With r2SCAN on r2SCAN+rVV10 geometries, we obtain for an unsupported (111) nanosheet comprising 8 cationic layers of orthorhombic Pca21-HfO2 (polar axis c, with 4 H2O taken up on each face per 45 Å² cell) (remark: not checked against measurements; some molecules are loosely bound and turn easily; sensitive to the arrangement of H) a vacuum level difference between the polar faces (positive minus negative) of -3.19 eV.
With PBEsol on r2SCAN+rVV10 geometries, we obtain for an unsupported (101) nanosheet comprising 12 cationic layers of orthorhombic Pca21-Hf0.5Zr0.5O2 (polar axis c, Hf and Zr in alternate planes, with 1 × (OH⁻ added on the positive face and H⁺ added on the negative face) per 37 Å² cell) (remark: not checked against measurements; sensitive to the arrangement of H) a vacuum level difference between the polar faces (positive minus negative) of 0.35 eV.